When a (11-20) slab of ordered AlAs0.5Sb0.5 (space group R3m) (t_film = 6.2 Å) is calculated with revTPSS (remark: doubtful: it includes the strain energy of another functional's geometry), the surface energy is 0.63 J/m2.

We ran PBEsol on the neutral point defect V(H) in lithium palladium hydride Li2PdH4 (space group I4/mmm) (28-atom supercell) (remark: doubtful: the moment doesn't fit the electron count, so bands are partly filled on this k-mesh) and found that its net spin moment of the cell is 0.879 μB and its largest spin moment on one atom is 0.246 μB.